Within r2SCAN, Ti6AlSb (Amm2) is found to have a modulus of rigidity of 54.4 GPa, a Young's modulus of 142 GPa, a Poisson's ratio (μ) of 0.30, a ρ of 5.24 g/cc, a K of 120 GPa and a universal elastic anisotropy index of 0.44.